First-principles data

With PBE+U, we obtain for SrAgNiF6 [P-31c] an a-axis length of 5.604 angstrom and a unit-cell parameter c of 10.35 angstrom.